First-principles data

compound, space group, case, method, net moment [μB per atom]
MnGe2, P4/mmm, spins ferromagnetic, TM, 0.28
HfVSn2S8, P3m1, spins ferromagnetic, HSE06+D3(BJ), 0.08
YMnFeSi2, F222, at 3 GPa, SOGGA, 0.50
Ruddlesden–Popper bilayer strontium ruthenate, I4/mmm, -2% biaxial strain in the (110) plane, HISS, 0.33
Tl2IrAsO8, Cmmm, -, SCAN+rVV10, 0.12
Zn3Cu2MgO6, P31m, -, DFT (LDA), 0.16
RuMnSi2, P21, -, DFT-r2SCAN, 0.63
IrUGe2, Immm, -, LDA (VWN), 0.45